1. Rb2HfCl2I4 (C2/m): r2SCAN mean separation ⟨d⟩ between rubidium and its 11 closest neighbors 3.918 angstrom